Simulation summary

Calculations on Ba4Zn3Fe2Si3O16 (P21) with DFT-HSE06 yield a calculated band gap of 4.5 eV.

With r²SCAN+rVV10, we obtain for Bi₂Sn₂O₅ (P2₁, #4) a calculated band gap of 0.1 eV.

Calculations on HfGe2N4 (P63/mmc) with DFT-r2SCAN yield a calculated band gap of 1.8 eV.

With DFT-r2SCAN, we obtain for tetragonal inverse Heusler Mn₂RhSn a calculated band gap of 0.0 eV.